Calculated properties

SnCs4PI3 (space group No. 187) was studied in SevenNet-l3i5+D3(BJ) (machine-learned potential), where its E_f equals -1.08 eV per atom. Experiment gives CoSi2 (Fm-3m) a formation enthalpy of -24.6 kcal/mol, or -0.356 eV/atom (298 K). fluorite-type CoSi2 (space group Fm-3m) was studied in DFT (PBE), where its E_f equals -0.45 eV per atom. Within r2SCAN meta-GGA, MoSiC2 (space group P63mc) (remark: doubtful: it includes the strain energy of another functional's geometry) is found to have an E_f of 0.23 eV per atom. AgCu (space group P4/mmm) was studied in MS2, where its E_f equals 0.11 eV per atom. Within r2SCAN meta-GGA, AgNaO (space group No. 216) is found to have an E_f of -0.65 eV per atom. Within r2SCAN meta-GGA, NbLiSe3 (space group No. 15) is found to have an E_f of -0.92 eV per atom. AlGaInAs3 (space group No. 156) was studied in PET-MAD-S 1.6 (machine-learned potential), where its E_f equals -0.46 eV per atom. Within MACE-MPA-0 (machine-learned potential), SnHf3Ge4 (space group P-43m) is found to have an E_f of 0.36 eV per atom. Within PET-OMat-S (machine-learned potential), MoZrTi2C4 (space group No. 12) is found to have an E_f of -0.66 eV per atom. ordered Sn0.5Si0.5O2 (space group No. 166) was studied in WC (remark: doubtful: it includes the strain energy of another functional's geometry), where its E_f equals -1.84 eV per atom. Within r2SCAN meta-GGA, ordered MgSn0.5Ge0.5O3 (space group No. 146) is found to have an E_f of -2.28 eV per atom. Within PET-MAD-S 1.6 (machine-learned potential), SnNaSc (space group No. 216) is found to have an E_f of 0.13 eV per atom. Sc2SnTe4 (space group No. 119) was studied in DFT-LDA (remark: doubtful: it includes the strain energy of another functional's geometry), where its E_f equals -0.85 eV per atom. Within PET-MAD-S 1.6 (machine-learned potential), Ga2SbI (space group No. 187) (remark: doubtful: it includes the strain energy of another functional's geometry) is found to have an E_f of -0.05 eV per atom. CdGePb2O4 (space group No. 107) was studied in DFT-LDA (remark: doubtful: it includes the strain energy of another functional's geometry), where its E_f equals -1.19 eV per atom. Within PET-OMat-S (machine-learned potential), ordered Bi2S1.5Te1.5 (space group No. 160) (remark: doubtful: it includes the strain energy of another functional's geometry) is found to have an E_f of -0.28 eV per atom. Within DFT (PBE), NiYSi3 (space group No. 65) (remark: doubtful: it includes the strain energy of another functional's geometry) is found to have an E_f of -0.69 eV per atom. ordered Mg0.5Zn0.5Se0.25Te0.75 (space group No. 160) was studied in r2SCAN meta-GGA (remark: doubtful: it includes the strain energy of another functional's geometry), where its E_f equals -0.89 eV per atom. Ta4CN3 (space group No. 221) was studied in SCAN, where its E_f equals -0.84 eV per atom. As measured, SnF2 (monoclinic, C2/c) has a formation enthalpy of -649 kJ/mol. SnF2 (space group No. 136) was studied in SevenNet-l3i5 (machine-learned potential), where its E_f equals -2.24 eV per atom. GaYN2 (space group P4/mmm) was studied in DFT (PBE), where its E_f equals -0.63 eV per atom. K2SbNbO6 (space group No. 6) was studied in r²SCAN+rVV10 (remark: doubtful: it includes the strain energy of another functional's geometry), where its E_f equals -2.30 eV per atom. Nb2CaPbO6 (space group No. 123) was studied in DFT (PBE) (remark: doubtful: it includes the strain energy of another functional's geometry), where its E_f equals -2.33 eV per atom. Zr2CaPbO6 (space group No. 123) was studied in MACE-MPA-0 (machine-learned potential), where its E_f equals -2.88 eV per atom.